Within PBE0, a complex of a substitutional Si impurity at the In site and a substitutional Ti impurity at the In site in c-In<sub>2</sub>O<sub>3</sub> is found to have a transition level ε(3+/2+) measured from the VBM of 0.62 eV.